SrAs2O6 in No. 162 was studied in TASK, where its computed smallest vertical gap minus fundamental gap at the TASK level equals 0.29 eV. Within TASK, strontium thioaluminate in No. 66 is found to have a computed smallest vertical gap minus fundamental gap at the TASK level of 0.01 eV. Within TASK, cubic perovskite barium titanate is found to have a computed smallest vertical gap minus fundamental gap at the TASK level of 0.11 eV.